DFT results

When MgS in P63mc (at p = 6 GPa) is calculated with DFT-PBEsol, the change in cell volume is -8.260 %.